Crystal  Symmetry  System  Theory  Remark  Result  experimental value
SrNbF6  Fm-3m  -1.2% uniaxial strain along [110]  PBEsol  -  reflectivity at 589 nm 3.031 %; optical constant n at 589 nm 1.422; absorption index k at 589 nm 0.003; optical constant n at 193 nm 2.068; absorption index k at 193 nm 0.043  -
LaCuOSe  P4/nmm  -  rev-vdW-DF2  -  hole effective mass (harmonic mean over directions) 0.598 mₑ  LaCuOSe (P4/nmm): hole mass = 1.6 m_e (1.7e+21 carriers per cm³, 298 K, Mg-doped, degenerate p-type, epitaxial film, free-carrier absorption)
ScBiO$_{4}$  Cmmm  external pressure of 4 GPa  HSE06  -  volume 12.4 Å3/atom  -
Ru$_{6}$Al$_{4}$SiGe  C2/m  +0.5% uniaxial deformation along [100]  SevenNet-0 (machine-learned potential)  -  volume 13.4 Å3/atom  -
tetragonal Rh<sub>2</sub>USi<sub>2</sub>  I4/mmm, tetragonal  +2.4% biaxial strain in the (110) plane  PBEsol+SOC  -  magnetic moment per atom 0.00 μB per atom  -
PdCo$_{3}$Au$_{3}$In$_{5}$  P3m1  -  PET-OMat-S (machine-learned potential)  without LO-TO splitting  highest optical phonon frequency at Γ 230 cm^-1  -
Ca$_{2}$Ga$_{6}$SiGe  Amm2  -  r2SCAN-L  -  theoretical bandgap 0.00 eV  -
Ti5Cu6Al  Immm  +1.6% biaxial strain in the (010) plane, other dimensions held  PBEsol  -  theoretical bandgap 0.00 eV  -
Na$_{2}$PbI$_{4}$  P2/m  -  PBEsol  -  total-energy difference E − E(ordered Cmmm) 39.59 meV/atom  -
SnSi$_{4}$C  P3m1  -  v2-sregTM  -  theoretical bandgap 0.00 eV  -
Fe3Ni  Cmmm  -  PET-OMat-S (machine-learned potential)  -  E$_{f}$ 0.00 eV/atom  -
Ta7Co6  R-3m  -  TM  -  electronic DOS in a window of about ±0.4 eV centered on the Fermi energy 1.022 states/eV per atom  -